Simulation summary

* vacant Si site near the SiO₂/Si(001) interface (structural model 3), 2.0 Å into Si from interface 2, 4-fold Si-coordinated site: HSE06 (remark: one site in one model; shallow levels aren't counted; the defect moves or rebonds away from this site; includes a wider rearrangement of the stack) stable charge across the gap of Si 0.00 e
* V_O near an interface of HfO₂/SiO₂/Si(001), SiO₂ side of interface 1 between the upper Si(001) surface and amorphous SiO₂, depth 2.2 Å, site coordinated to 2 Si: r²SCAN (remark: one site in one model; shallow levels aren't counted) stable charge across the gap of Si 0.00 e